Q: What does DFT-HSE06 give for Cs2CuSnTeSe3 in Cm, monoclinic?
A: The density is 4.843 g/cm³, the mean distance to the nearest neighbour is 2.783 Å, the lattice constant a is 7.227 Å, the lattice constant b is 13.13 Å, the lattice constant c is 6.880 Å and the β of the conventional cell is 121.4 °.